Computed values

formula	space group	case	method	remark	result
ScZrN	P-6m2	-	r²SCAN	-	net magnetic moment μ 0.00 μB/atom
HfVO4	P2/c	-	HSE	-	volume per atom 10.2 Å3/atom
Pb2Bi2Se5	P-3m1	-	evGW0 from r2SCAN	-	lowest direct quasiparticle bandgap at the evGW₀ level 0.81 eV
palladium germanide Pd4Ge	P-1	-	revTPSS	-	net magnetic moment μ 0.00 μB/atom
Ba-Ag-Sn compound Ba2Ag5Sn3	Ibam	(101) surface plane	r2SCAN+rVV10	-	workfunction 3.68 eV
Y3HfGa12	P4/mmm	(114) surface	r²SCAN	-	workfunction 4.01 eV
Pt-Sn-Bi compound Pt3SnBi5	P2/m	-	r²SCAN	-	volume per atom 26.2 Å3/atom
lutetium bismuth rhenium oxide Lu15Bi16ReO48	P1	-	r²SCAN	-	D_calc 9.49 g/cm^3; formation energy with respect to competing phases 77 meV per atom; cohesion energy 5.50 eV per atom
actinium osmium oxide Ac6OsO12	R-3	-	r²SCAN	-	D_calc 8.66 g/cm^3; formation energy with respect to competing phases 12 meV per atom; cohesion energy 6.47 eV per atom
mullite-type GdMn2O5	-	transition: Néel	r2SCAN fit to orders	-	T_N^MF (total-energy mapping) 139 K; Weiss constant from a fit to ordered spin states -51 K
CaCu2SnSe4	I-4	-	r²SCAN	-	formation energy E_f of the most favorable swap defect between two different elements -0.01 eV
In6TeO12	R-3	-	r²SCAN	-	formation enthalpy -1.72 eV per atom
silver magnesium aluminum sulfide AgMg2AlS4	I-42m	-	r²SCAN	-	m*_DOS,e 0.27 m₀; hole DOS mass 5.61 m₀; minimum energy separation to the next conduction band for states near the CBM 0.43 eV; electron effective mass in the lightest direction 0.27 m₀; m*e along the heaviest axis 0.28 m₀; magnitude of the exchange splitting of the conduction band edge 0.00 eV
cobalt copper silicide Co2CuSi4	R-3m	no spin	r²SCAN	-	volume per atom 11.8 Å3/atom
KPt6TlB2	P6/mmm	-	r2SCAN+rVV10	-	formation enthalpy -0.19 eV per atom
PbZrO4	P2/c	-	r²SCAN	-	net magnetic moment μ 0.00 μB/atom
VB2O4	C2/c	-	HSE	-	net magnetic moment μ 0.00 μB/atom
RbNaSe2O7	P-1	-	G₀W₀@r2SCAN, before the exciton	-	calculated G0W0 band gap without excitonic effects 7.08 eV
lithium neodymium sulfide LiNd5S8	I-4	-	HSE	4f moments left out	net magnetic moment μ 0.00 μB/atom
La-Mg-Co compound La2MgCo2	Cmmm	(041) surface plane	GGA-PBEsol	-	surface formation energy 0.87 J m-2
Cs3IO5	Cmcm	-	r²SCAN	-	volume per atom 22.1 Å3/atom
Hf2ZnN	Cmcm	(010) surface	RPBE	on (010), next to Hf and Zn	DFT-RPBE CO dissociation barrier relative to the adsorbed molecule 1.58 eV; RPBE energy barrier for dissociative chemisorption of CO(g) 0.49 eV; dissociative chemisorption energy of CO with fragments on neighbouring sites at the RPBE level -1.61 eV; transition-state energy ETS for dissociative adsorption of CO with the RPBE functional 0.486 eV
Y-Fe-Al compound Y4Fe3Al16	Pm	-	r²SCAN	-	formation enthalpy -0.34 eV per atom
LuBi(BO3)2	R-3	(10-17) surface plane	r²SCAN	perhaps lowered by a distortion	surface formation energy 0.67 J m-2